optPBE-vdW gives CuFeZn$_{2}$Na$_{4}$F$_{12}$ in Cm (remark: doubtful: it includes the strain energy of another functional's geometry) a formation energy referenced to the Amm2 phases of Na$_{2}$ZnFeF$_{6}$ and Na$_{2}$ZnCuF$_{6}$ of -16.94 meV/atom.